HfN₂Ti (space group R-3m) by r2SCAN+rVV10 => net magnetization 0.00 μB/atom
TiAs (space group P63/mmc), (20-21) surface by r2SCAN+rVV10 => γ_surf 1.49 J/m2
purple plague (AuAl₂) by r2SCAN, from the Fermi surface => average plasma frequency 7.77 eV
LuNbO₆Sr₂ (space group P2₁/c) by r²SCAN => high-frequency dielectric constant ε∞ (r2SCAN) 4.33
GeIn₂Se₄ (space group I222) by r2SCAN+rVV10 => calculated band-gap energy 1.19 eV
In₄NiTm (space group Cmcm) by r²SCAN (remark: 4f moments left out) => net magnetization 0.00 μB/atom
P₂Pd₃Y (space group C2/m) by r²SCAN => formation energy per atom -0.95 eV/atom
Li₃P₂Sr (space group C2/m) by G0W0@r2SCAN (with r2SCAN's spin-orbit coupling added) => calculated lowest direct G₀W₀ quasiparticle gap including SOC 1.73 eV, calculated energy of the minimum direct gap above Eg in G₀W₀ with SO coupling 0.49 eV
F₅FeK₂ (space group C2/m) by r2SCAN+U (on a learned potential's structures, which DFT didn't relax again where its forces were small, with any size correction from that potential's own relaxations) => activation energy for fluorine migration by the vacancy mechanism along the most favourable path 0.129 eV
AgMg₁₅S₁₆ (space group I4/mmm) by r2SCANh => average volume per atom 17.8 Å³/atom
Bi₂O₁₆Te₂W₃ (space group C2/c), Zr_Bi center by the study of a defect in HSE06 (with r2SCAN's lattice and size correction) => donor ionisation energy EC − ED calculated with HSE06 0.82 eV, deepest defect transition level measured from the nearer of the VBM and CBM (HSE06) 0.82 eV
FeVO4 (space group C2/m) by r2SCAN+U => volumetric mass density 3.89 g/cm3, energy relative to the most stable decomposition products 11 meV atom⁻¹; vs measured: FeVO4 (phase not stated): density = 3.65 g/cm³ (crystalline phase)
Ag₂RbS₄Sb (space group P3₂21) by r2SCAN+rVV10 => volumetric mass density 4.36 g/cm3, energy relative to the most stable decomposition products 6 meV atom⁻¹, energy of cohesion 3.27 eV/atom
CdMg₄Se₅ (space group P3m1), Tl_Cd center by r2SCAN+rVV10, against HSE06's band edges => donor energy level below the bottom of the conduction band 1.10 eV, defect acceptor level above the valence band edge 1.61 eV, depth ΔE of the deepest defect level from the closer of Ec and Ev 1.10 eV, defect emission peak energy 1.07 eV, defect capture barrier Eb (classical) 0.64 eV
zinc blende aluminum arsenide, elements: metals by r2SCANh => E_form of the lowest-energy stoichiometric antisite pair 4.80 eV
GeIr (space group Pnma), (011) slab by r²SCAN => r2SCAN molecular adsorption energy of H₂O -0.41 eV